Calculated properties

one-shot HSE06 on r²SCAN+rVV10 orbitals and geometries predicts that a freestanding HfO$_{2}$ membrane with ($\bar{1}$11) faces and 5 cation layers, derived from the monoclinic P21/c polymorph (with 4 H2O taken up on each face per 44 Å² cell) (remark: this method missed its lab check; some molecules are loosely bound and turn easily; sensitive to the arrangement of H; the k-mesh can miss a band edge) has an ionisation energy (from the bulk band edge, face with the higher vacuum level) of 6.21 eV and an ionisation energy (from the bulk band edge, face with the lower vacuum level) of 6.15 eV.
one-shot HSE06 on r²SCAN+rVV10 orbitals and geometries gives a slab model of the tetragonal ZrO$_{2}$ (110) surface (P42/nmc, free-standing, 4 cation layers) (indexed on a 3.6 × 3.6 × 5.2 Å cell, bare, held to its symmetry) (remark: this method missed its lab check; keeps its phase only while its symmetry is held; the k-mesh can miss a band edge) an ionisation energy (from the bulk band edge, mean of both faces) of 8.89 eV.
one-shot HSE06 on r²SCAN+rVV10 orbitals and geometries predicts that a suspended 6-cation-layer-thick TiO$_{2}$ membrane cut parallel to the (001) plane of anatase (I41/amd) (2×2 cell, with 1 NH3 taken up on each face per 57 Å² cell) (remark: not checked against measurements; sensitive to the arrangement of H; the k-mesh can miss a band edge) has an ionisation energy (mean of both faces) of 8.24 eV.
r²SCAN+rVV10 gives a slab model of the tetragonal Hf$_{0.5}$Zr$_{0.5}$O$_{2}$ (112) surface (P42/nmc, free-standing, 8 cation layers) (indexed on a 3.6 × 3.6 × 5.2 Å cell, Hf and Zr in alternate planes, with 3 × (O replaced by 2 F) on each face per 37 Å² cell) (remark: not checked against measurements; the film left that phase as it relaxed, and what it became depends on the search; the k-mesh can miss a band edge) an ionisation energy (mean of both faces) of 9.79 eV, an electron affinity (mean of both faces) of 4.96 eV and a calculated band gap (counting any surface states) of 4.84 eV.